First-principles data

GeHTe [P-1, no. 2]
functional: hybrid DFT (HSE06)
theoretical band gap: 0.37 eV

α-Fe2O3
functional: hybrid DFT (HSE06)
theoretical band gap: 3.42 eV
experimental value: band gap = 2.2 eV (α, pure)

ordered AgTe0.5Se0.25S1.25 [Amm2, no. 38]
functional: hybrid DFT (HSE06)
theoretical band gap: 0.00 eV

CrNa2Se3 [C2/m, no. 12]
functional: hybrid DFT (HSE06)
theoretical band gap: 0.00 eV

Tl3Cs2Sb [C2/c, no. 15]
functional: hybrid DFT (HSE06)
theoretical band gap: 0.00 eV

Zn7Sr2Si [P-4m2, no. 115]
functional: DFT (r2SCAN)
theoretical band gap: 0.00 eV

EuNpO4 [C2/c]
functional: r2SCAN+U
theoretical band gap: 0.39 eV

LiCm2IrO6 [P21/c]
functional: hybrid DFT (HSE06)
theoretical band gap: 1.05 eV

IrPtSrO6 [P312, no. 149]
functional: hybrid DFT (HSE06)
theoretical band gap: 1.41 eV

Rh2TaCa [P4/mmm, no. 123]
functional: DFT (r2SCAN)
theoretical band gap: 0.00 eV

VMgEu2O6 [C2/m, no. 12]
functional: DFT (r2SCAN)
theoretical band gap: 0.00 eV

Pb9O4Br10 [P4/n, no. 85]
functional: hybrid DFT (HSE06)
theoretical band gap: 3.63 eV

BiSO3F [P21/m, no. 11]
functional: hybrid DFT (HSE06)
theoretical band gap: 4.63 eV

Cd2Na2Se2S [C2/m, no. 12]
functional: r2SCAN+rVV10
theoretical band gap: 1.69 eV

C20H26FNO2 [P1, no. 1]
functional: r2SCAN+rVV10
theoretical band gap: 4.39 eV

monoclinic CsHSO4
functional: DFT (r2SCAN)
theoretical band gap: 6.24 eV

PbFe2Se4O12 [P1, no. 1]
functional: hybrid DFT (HSE06)
theoretical band gap: 3.23 eV

Sr3P6O6N8 [P-3, no. 147]
functional: hybrid DFT (HSE06)
theoretical band gap: 6.01 eV

Cr2MgF12 [P-1, no. 2]
functional: hybrid DFT (HSE06)
theoretical band gap: 2.75 eV

Fe3OF5 [C2/m, no. 12]
functional: hybrid DFT (HSE06)
theoretical band gap: 1.59 eV

Fe3Pd3Pt2 [Cmmm]
functional: hybrid DFT (HSE06)
theoretical band gap: 0.00 eV

Sn4Pd3IrSc2 [P-4m2, no. 115]
functional: DFT (r2SCAN)
theoretical band gap: 0.00 eV

BiPm2Na3Se6 [C2/m, no. 12]
functional: hybrid DFT (HSE06)
remark: 4f levels left out
theoretical band gap: 3.02 eV

Be2MgSrH8 [P-3, no. 147]
functional: hybrid DFT (HSE06)
theoretical band gap: 5.34 eV